aluminum nitride (AlN), substitutional Ti impurity at the Al site paired with a H interstitial (Ti_Al–Hᵢ), charge -1, spin 1/2, about Cs symmetry, nucleus: Ti with 1 H at 1.73 Å and 4 N at 1.99 to 2.13 Å, part of the defect and with the most spin | HSE06 (remark: transition-metal guests' couplings missed their lab check; the orbital term is left out, and may be large) | axial ⁴⁷Ti hyperfine coupling b (A∥ = a + 2b) -14.0 MHz
amorphous InGaZnO4 with 6.9 OH per nm², band of the antisymmetric W-F stretch of F bonded to W (one mode per cell) at the reacting site after the step O-H* + WF6 → O-WF5* + HF, 1.2 nm² cell | PBEsol (remark: such values missed their lab check in r2SCAN+rVV10; one small patch, and a learned potential made the glass; the product may have lower forms) | harmonic wavenumber 584 cm-1